Calculated properties

WMoS2Te2 (P-6m2, hexagonal); rev-vdW-DF2; formation energy from the elements -0.53 eV per atom